DD-PBE0 on HSE06 geometries predicts that F on O's site next to N on O's site in wurtzite ZnO [P63mc] (charge +1, spin 1/2, about Cs symmetry, nucleus: Zn with 1 N at 1.94 Å and 3 O at 1.98 to 1.99 Å, 1.94 Å from the atom with the most spin) (remark: the isotropic part lacks core polarization) has an isotropic hyperfine coupling constant of ⁶⁷Zn of -23.9 MHz and a b(⁶⁷Zn) (hyperfine convention A∥ = a + 2b) of -2.40 MHz.